Simulation summary

Crystal; Space group; Functional; Work function [eV]
WMoB (111) surface; Fmmm; r²SCAN; 4.19